Formula	Space group	Functional	Result
orthorhombic Ba₂Pt₃Ga₅	Ibam, no. 72	r²SCAN	electric field gradient Vzz at Ba -2.37 ×10²¹ V/m²; Ba-site field-gradient asymmetry parameter 0.41; magnitude of e²qQ/h at the Ba site 13.5 MHz; highest zero-field quadrupole resonance frequency of the Ba nuclei 6.96 MHz
monoclinic Ba₄Sr₂Au	C2/m, no. 12	r²SCAN	electric field gradient Vzz at Sr -4.40 ×10²¹ V/m²; Sr-site field-gradient asymmetry parameter 0.06; magnitude of e²qQ/h at the Sr site 32.5 MHz; highest zero-field quadrupole resonance frequency of the Sr nuclei 5.41 MHz
rhombohedral Li₃Y₃TiTe₈	R3̄m, no. 166	r2SCAN+rVV10	electric field gradient Vzz at Ti -1.00 ×10²¹ V/m²; Ti-site field-gradient asymmetry parameter 0.00; magnitude of e²qQ/h at the Ti site 6.00 MHz; highest zero-field quadrupole resonance frequency of the Ti nuclei 1.29 MHz
rhombohedral Sc₃TaAl₈	R3m, no. 160	r²SCAN	electric field gradient Vzz at Ta -0.02 ×10²¹ V/m²
trigonal CaPbMgCl₆	P3̄1c, no. 163	r2SCAN+rVV10	electric field gradient Vzz at Ca 0.86 ×10²¹ V/m²; Ca-site field-gradient asymmetry parameter 0.00; magnitude of e²qQ/h at the Ca site 0.847 MHz; highest zero-field quadrupole resonance frequency of the Ca nuclei 0.181 MHz; electric field gradient Vzz at Pb 0.44 ×10²¹ V/m²; Pb-site field-gradient asymmetry parameter 0.00
SrPtZn	P4/nmm	r²SCAN	electric field gradient Vzz at Sr 0.19 ×10²¹ V/m²; Sr-site field-gradient asymmetry parameter 0.00; magnitude of e²qQ/h at the Sr site 1.37 MHz; highest zero-field quadrupole resonance frequency of the Sr nuclei 0.228 MHz; electric field gradient Vzz at Zn 0.52 ×10²¹ V/m²; Zn-site field-gradient asymmetry parameter 0.00
tetragonal KInTe₂	I4/mcm, no. 140	r2SCAN+rVV10	electric field gradient Vzz at K 1.23 ×10²¹ V/m²; K-site field-gradient asymmetry parameter 0.00; magnitude of e²qQ/h at the K site 1.80 MHz; highest zero-field quadrupole resonance frequency of the K nuclei 0.899 MHz; electric field gradient Vzz at In -2.47 ×10²¹ V/m²; In-site field-gradient asymmetry parameter 0.00
CsPTeO5	P-1	r²SCAN	electric field gradient Vzz at Te -62.0 ×10²¹ V/m²; Te-site field-gradient asymmetry parameter 0.22
monoclinic Sr₂Ag₂USe₅	C2/m, no. 12	r2SCAN+rVV10	electric field gradient Vzz at Ag 5.81 ×10²¹ V/m²; Ag-site field-gradient asymmetry parameter 0.58; electric field gradient Vzz at Sr 3.41 ×10²¹ V/m²; Sr-site field-gradient asymmetry parameter 0.33; magnitude of e²qQ/h at the Sr site 25.1 MHz; highest zero-field quadrupole resonance frequency of the Sr nuclei 4.15 MHz
monoclinic Y₆AsP₃S₂	C2/m, no. 12	r²SCAN	electric field gradient Vzz at As 1.52 ×10²¹ V/m²; As-site field-gradient asymmetry parameter 0.09; magnitude of e²qQ/h at the As site 11.5 MHz; highest zero-field quadrupole resonance frequency of the As nuclei 5.73 MHz; electric field gradient Vzz at S 0.49 ×10²¹ V/m²; S-site field-gradient asymmetry parameter 0.40
monoclinic OsBr₂Cl₈	C2/m, no. 12	r2SCAN+rVV10	electric field gradient Vzz at Br 105 ×10²¹ V/m²; Br-site field-gradient asymmetry parameter 0.41; magnitude of e²qQ/h at the Br site 783 MHz; highest zero-field quadrupole resonance frequency of the Br nuclei 402 MHz
monoclinic Ba₈RhPdAg₂	P2/m, no. 10	r²SCAN	electric field gradient Vzz at Ag 2.50 ×10²¹ V/m²; Ag-site field-gradient asymmetry parameter 0.60